scandium monoboride (ScB) (R-3m, No. 166) / PBEsol / density: 3.44 g/cm³ / states at Fermi level: 0.73 per eV per atom
BiAl₂Se₅ (P-1, No. 2) / r2SCAN+rVV10 / density: 4.80 g/cm³ / energy above competing phases: 86 meV/atom / cohesive energy: 3.62 eV/atom
Be₁₂Sb₄O₂₁ (P1, No. 1) / r2SCAN / density: 4.52 g/cm³ / energy above competing phases: -5 meV/atom / cohesive energy: 5.54 eV/atom
ZnZrGeO₅ (Pbam, No. 55) / r2SCAN+U / density: 6.17 g/cm³
ZrSi₂S₆ (P2/m, No. 10) / r2SCAN+rVV10 / density: 2.39 g/cm³ / energy above competing phases: 24 meV/atom / cohesive energy: 4.86 eV/atom
GdBiO3 (P63/mmc) / r2SCAN / density: 8.20 g/cm³ / energy above competing phases: 192 meV/atom / cohesive energy: 5.31 eV/atom
V₇Mn₅C₄ (P4/mmm, No. 123) / PBEsol / density: 6.92 g/cm³ / energy above competing phases: 58 meV/atom / states at Fermi level: 0.56 per eV per atom
Mg₂CoSe₃ (P2/m, No. 10) / r2SCAN+rVV10 / density: 4.62 g/cm³ / energy above competing phases: 98 meV/atom / cohesive energy: 3.77 eV/atom